Q: What does PBEsol on HSE06 geometries give for a tellurium substitutional in c-elemental silicon (charge +1, spin 1/2, about Td symmetry, nucleus: Si with 4 Si at 2.36 Å, 5.91 Å from the atom with the most spin, mean of 12 alike) (remark: probably depends on the cell's size; sensitive to the k-mesh; rough, as it's sensitive to the k-mesh; the isotropic part lacks core polarization)?
A: The isotropic hyperfine constant a(²⁹Si) is -5.07 MHz and the ²⁹Si anisotropic hyperfine parameter b (with A∥ = a + 2b) is -0.13 MHz.